At the r2SCAN meta-GGA level, the CaAg2GaS4(100) surface (I-42m, No. 121) (d_slab = 10.2 Å) shows an average nearest-neighbor distance of 2.391 Å, a separation of the film's two opposite outermost atomic planes of 9.395 Å and a min. internuclear distance of 2.263 Å.
According to DFT (PBEsol), the Fe3CoNi(110) surface (P4mm, No. 99) (d_slab = 3.5 Å) has an average nearest-neighbor distance of 2.369 Å, a separation of the film's two opposite outermost atomic planes of 1.969 Å and a min. internuclear distance of 2.304 Å.
According to r2SCAN meta-GGA, the (010) surface of Mg4La2IrRh (Amm2) (6.2 Å film) has an average nearest-neighbor distance of 2.650 Å, a separation of the film's two opposite outermost atomic planes of 4.387 Å and a min. internuclear distance of 2.357 Å.
According to r2SCAN meta-GGA, the TiCu3Al2(10-10) surface (P6_3/mmc, No. 194) (d_slab = 7.1 Å) has an average nearest-neighbor distance of 2.465 Å, a separation of the film's two opposite outermost atomic planes of 5.887 Å and a min. internuclear distance of 2.400 Å.